Calculated properties

Crystal & Case & Functional & Remark & Barrier for the same area of wall without the defect [eV] \\
\hline
N substituting for O at the 180° domain wall on (010) in ferroelectric orthorhombic (Pca2_1) ZrO2 & locally Pbca boundary, tetragonal motif reversed, polar layers not offset, defect with charge -1 at (0.25, 0.25, 0.25) in the paraelectric parent cell, O site in 4-fold coordination, 54 Å² of boundary per defect, boundary motion via O ions crossing the metal-atom plane & HSE06 on r2SCAN+rVV10 geometries & not checked against measurements & 0.768 \\
Ca in place of Ga at the 180° domain wall on (21-30) in wurtzite GaN & an IDB* with a kink every 2½ cells, whose step moves those kinks, charge -1, one defect per 87 Å² of wall & PBEsol on r2SCAN+rVV10 geometries & not checked against measurements & 1.095 \\
Al in place of Zr paired with a vacancy of O at the 180° domain wall on (010) in polar orthorhombic (Pca21) ZrO2 & with the tetragonal pattern kept and the polar layers in register, charge +1, defect at (0, 0, 0) and (-0.25, -0.25, 0.25) of the non-polar parent's cell, 3-fold O site, one defect per 54 Å² of wall, wall moving with oxygen staying in its cation tetrahedron & PBEsol on r2SCAN+rVV10 geometries & not checked against measurements & 0.098 \\
Al_Hf–V_O pair at the 180° domain wall lying in the (010) plane of the polar o-phase (Pca2₁) of HfO2 & with tetragonal displacements inverted across the wall and no slip of the polar layers, giving local Pbca order, defect associate of charge +1 occupying (0, 0, 0) and (-0.25, -0.25, 0.25) in reduced coordinates of the nonpolar parent, 3-fold oxygen site, 53 Å² of wall per associate, wall motion taking oxygen across the cation plane & LDA on r2SCAN+rVV10 geometries & not checked against measurements & 0.840 \\
Y_Hf–V_O defect pair at a 90° head-to-tail domain wall on the (011) plane of ferroelectric HfO2 (Pca21) & a twin that exchanges b and c, by the operation (a,c,b), charge +1, defect at (0.5, 0, 0.5) and (0.25, -0.25, 0.75) of the non-polar parent's cell, 3-fold O site, one defect per 74 Å² of wall, wall moving with oxygen staying in its cation tetrahedron & r2SCAN on r2SCAN+rVV10 geometries & not checked against measurements & 0.064 \\
F substituting for O at the 180° domain wall on (010) in ferroelectric orthorhombic (Pca2_1) HfO2 & locally Pbca boundary, tetragonal motif reversed, polar layers not offset, defect with charge +1 at (0.25, 0.25, 0.25) in the paraelectric parent cell, O site in 4-fold coordination, 53 Å² of boundary per defect, boundary motion via O ions crossing the metal-atom plane & HSE06 on r2SCAN+rVV10 geometries & not checked against measurements & 0.930 \\
Al_Hf–V_O pair at the 180° domain wall lying in the (100) plane of the polar o-phase (Pca2₁) of Hf0.5Zr0.5O2 & with the tetragonal pattern reversed and the polar layers in register, cations ordered in planes that alternate along c, charge +1, defect at (0, 0, 0) and (-0.25, -0.25, 0.25) of the non-polar parent's cell, 3-fold O site, one defect per 51 Å² of wall, wall moving with oxygen crossing the cation plane & PBEsol on r2SCAN+rVV10 geometries & not checked against measurements & 0.116 \\
aluminum vacancy located in the (10-10) 180° domain wall of wurtzite-structure AlN & zigzag inversion domain boundary (IDB*), charge state q = -3, one defect per 93 Å² of wall, planar wall motion & PBEsol on r2SCAN+rVV10 geometries & not checked against measurements & 2.868 \\
La substituting for Hf at the 180° domain wall on (010) in ferroelectric orthorhombic (Pca2_1) Hf0.5Zr0.5O2 & with the tetragonal pattern kept and the polar layers in register, cations ordered in planes that alternate along c, at -2% biaxial strain across the polar axis, charge -1, defect at (0, 0, 0) of the non-polar parent's cell, one defect per 53 Å² of wall, wall moving with oxygen staying in its cation tetrahedron & r2SCAN+rVV10 & not checked against measurements & 0.116 \\
Sc_Al–O_N complex at the 180° domain wall lying in the (21-30) plane of wurtzite AlN & IDB* inversion domain boundary, kinks every 2½ unit cells, wall step by motion of these kinks, defect charge +1, positions (0.333, 0.667, 0) and (-0.333, 0.333, 0) in units of the nonpolar parent's lattice vectors, 1 defect per 123 Å² of wall & LDA on r2SCAN+rVV10 geometries & not checked against measurements & 1.448 \\
La in place of Hf paired with a vacancy of O at the 180° domain wall on (100) in polar orthorhombic (Pca21) HfO2 & with the tetragonal pattern kept and the polar layers in register, charge +1, defect at (0.5, 0, 0.5) and (0.25, -0.25, 0.25) of the non-polar parent's cell, 3-fold O site, one defect per 51 Å² of wall, wall moving with oxygen staying in its cation tetrahedron & PBEsol on r2SCAN+rVV10 geometries & not checked against measurements; depends on the cell's width & 0.321 \\
Y substituting for Hf at the 180° domain wall on (010) in ferroelectric orthorhombic (Pca2_1) Hf0.5Zr0.5O2 & with the tetragonal pattern kept and the polar layers in register, cations ordered in planes that alternate along c, at -2% biaxial strain across the polar axis, charge -1, defect at (0, 0, 0) of the non-polar parent's cell, one defect per 53 Å² of wall, wall moving with oxygen staying in its cation tetrahedron & HSE06 on r2SCAN+rVV10 geometries & not checked against measurements & 0.098 \\
H substituting for O at the 180° domain wall on (010) in ferroelectric orthorhombic (Pca2_1) HfO2 & tetragonal order retained and polar layers in registry across the DW, defect charge +1, site (0.25, 0.25, 0.25) of the nonpolar reference cell, O site coordination 4, 1 defect/53 Å² of DW, DW propagation by intra-tetrahedral O displacement & r2SCAN+rVV10 & not checked against measurements & 0.264 \\
Y in place of Zr at the 180° domain wall on (010) in polar orthorhombic (Pca21) ZrO2 & with the tetragonal pattern kept and the polar layers in register, charge -1, defect at (0, 0, 0) of the non-polar parent's cell, one defect per 54 Å² of wall, wall moving with oxygen staying in its cation tetrahedron & LDA on r2SCAN+rVV10 geometries & not checked against measurements & 0.174 \\
Al vacancy complexed with substitutional O on the N site at the 180° (10-10) domain wall in wurtzite AlN & IDB*-type inversion domain wall (zigzag), defect in the -2 charge state at (0.333, 0.667, 0) and (-0.333, 0.333, 0) of the non-polar reference cell, areal defect density 1/93 Å⁻², flat-wall migration & LDA on r2SCAN+rVV10 geometries & not checked against measurements & 2.976 \\
Ge in place of Al at the 180° domain wall on (10-10) in wurtzite AlN & the zigzag inversion boundary IDB*, charge +1, one defect per 93 Å² of wall, wall moving held flat & PBEsol on r2SCAN+rVV10 geometries & not checked against measurements & 2.868 \\
polar orthorhombic Pca2₁ HfO2 with an O vacancy at the 180° domain wall on (010) & with the tetragonal pattern reversed and the polar layers in register, which is locally Pbca, at +1% biaxial strain across the polar axis, charge +2, defect at (0.25, 0.25, 0.25) of the non-polar parent's cell, 4-fold O site, one defect per 53 Å² of wall, wall moving with oxygen crossing the cation plane & r2SCAN on r2SCAN+rVV10 geometries & not checked against measurements & 0.898 \\
Li dopant on the Zn sublattice at the (11-20)-plane 180° domain wall in wurtzite ZnO & armchair inversion domain wall, charge state q = -1, areal defect density 1/(116 Å²), flat-wall motion & PBEsol on r2SCAN+rVV10 geometries & not checked against measurements & 0.956 \\
Ti substituting for Hf at the 180° domain wall on (100) in ferroelectric orthorhombic (Pca2_1) Hf0.5Zr0.5O2 & with the tetragonal pattern reversed and the polar layers in register, cations ordered in planes that alternate along c, charge 0, defect at (0, 0, 0) of the non-polar parent's cell, one defect per 51 Å² of wall, wall moving with oxygen crossing the cation plane & LDA on r2SCAN+rVV10 geometries & not checked against measurements & 0.138 \\
Ce in place of Hf at the 180° domain wall on (100) in polar orthorhombic (Pca21) Hf0.5Zr0.5O2 & with the tetragonal pattern reversed and the polar layers in register, cations ordered in planes that alternate along c, charge 0, defect at (0, 0, 0) of the non-polar parent's cell, one defect per 51 Å² of wall, wall moving with oxygen crossing the cation plane & HSE06 on r2SCAN+rVV10 geometries & not checked against measurements & 0.106 \\
polar orthorhombic Pca2₁ Hf0.5Zr0.5O2 with an O vacancy at the 180° domain wall on (010) & with the tetragonal pattern reversed and the polar layers in register, which is locally Pbca, cations ordered in planes that alternate along c, at +1% biaxial strain across the polar axis, charge +2, defect at (0.25, 0.75, 0.25) of the non-polar parent's cell, 3-fold O site, one defect per 53 Å² of wall, wall moving with oxygen crossing the cation plane & HSE06 on r2SCAN+rVV10 geometries & not checked against measurements & 0.897 \\
Zr substituting for Hf at the 180° domain wall on (100) in ferroelectric orthorhombic (Pca2_1) HfO2 & unflipped tetragonal distortion, zero polar-layer shift across the wall, q = 0, defect at x = 0.5, y = 0, z = 0.5 of the nonpolar parent cell, areal density 1/(51 Å²) on the wall, wall migration with oxygen remaining in the same tetrahedral hole & r2SCAN on r2SCAN+rVV10 geometries & not checked against measurements; depends on the cell's width & 0.321 \\
Gd_Hf–V_O pair at the 180° domain wall lying in the (010) plane of the polar o-phase (Pca2₁) of HfO2 & with tetragonal displacements inverted across the wall and no slip of the polar layers, giving local Pbca order, defect associate of charge +1 occupying (0, 0, 0) and (0.25, -0.25, 0.25) in reduced coordinates of the nonpolar parent, 3-fold oxygen site, 53 Å² of wall per associate, wall motion taking oxygen across the cation plane & HSE06 on r2SCAN+rVV10 geometries & not checked against measurements & 0.930 \\
polar orthorhombic Pca2₁ ZrO2 with an O vacancy at the 180° domain wall on (100) & tetragonal order retained and polar layers in registry across the DW, defect charge 0, site (0.25, 0.75, 0.25) of the nonpolar reference cell, O site coordination 3, 1 defect/51 Å² of DW, DW propagation by intra-tetrahedral O displacement & r2SCAN on r2SCAN+rVV10 geometries & not checked against measurements; depends on the cell's width & 0.182 \\
protonic defect (H⁺ bound to O) at the 180° domain wall parallel to (11-20) in wurtzite ZnO & armchair inversion domain wall, charge state q = +1, areal defect density 1/(116 Å²), flat-wall motion & HSE06 on r2SCAN+rVV10 geometries & not checked against measurements & 0.965 \\
Si substituting for Hf at the 180° domain wall on (010) in ferroelectric orthorhombic (Pca2_1) HfO2 & with the tetragonal pattern kept and the polar layers in register, at -1% biaxial strain across the polar axis, charge 0, defect at (0, 0, 0) of the non-polar parent's cell, one defect per 53 Å² of wall, wall moving with oxygen staying in its cation tetrahedron & HSE06 on r2SCAN+rVV10 geometries & not checked against measurements & 0.193 \\
N-for-O substitution at the (100) 180° domain wall of tetragonal PbTiO3 & under SrTiO3 epitaxial constraint on a and b, charge state -1, defect at (0.5, 0, 0.5) in paraelectric-cell coordinates, wall area per defect 65 Å², wall advancing as a flat plane & PBEsol on r2SCAN+rVV10 geometries & not checked against measurements & 0.317 \\
Nb substituting for Hf at the 180° domain wall on (010) in ferroelectric orthorhombic (Pca2_1) HfO2 & opposite tetragonal-mode signs in the two domains, no polar-layer offset (locally Pbca), q = +1, defect at nonpolar parent coordinates (0, 0, 0), 53 Å² of DW per defect, DW motion with O crossing the cation plane & PBEsol on r2SCAN+rVV10 geometries & not checked against measurements & 0.806 \\
substitutional Zn on the Li site at the 180° (11-20) domain wall of LiNbO3 (R3c) & Y wall, q = +1, defect at rhombohedral fractional coordinates (0.25, 0.25, 0.25) of the non-polar parent, wall area per defect 82 Å² & HSE06 on r2SCAN+rVV10 geometries & not checked against measurements & 0.219 \\
N substituting for O at the 180° domain wall on (010) in ferroelectric orthorhombic (Pca2_1) HfO2 & with the tetragonal pattern kept and the polar layers in register, at -1% biaxial strain across the polar axis, charge -1, defect at (0.25, 0.75, 0.25) of the non-polar parent's cell, 3-fold O site, one defect per 53 Å² of wall, wall moving with oxygen staying in its cation tetrahedron & LDA on r2SCAN+rVV10 geometries & not checked against measurements & 0.128 \\
Sc substituting for Ga paired with an N vacancy at the 180° domain wall on (21-30) in wurtzite GaN & IDB* inversion domain boundary, kinks every 2½ unit cells, wall step by motion of these kinks, defect charge +1, positions (0.333, 0.667, 0) and (0.333, 0.667, -0.5) in units of the nonpolar parent's lattice vectors, 1 defect per 87 Å² of wall & HSE06 on r2SCAN+rVV10 geometries & not checked against measurements & 1.137 \\
vacancy of Li at the 180° domain wall on (11-20) in R3c LiNbO3 & Y wall, q = -1, defect at rhombohedral fractional coordinates (0.25, 0.25, 0.25) of the non-polar parent, wall area per defect 82 Å² & r2SCAN on r2SCAN+rVV10 geometries & not checked against measurements & 0.214 \\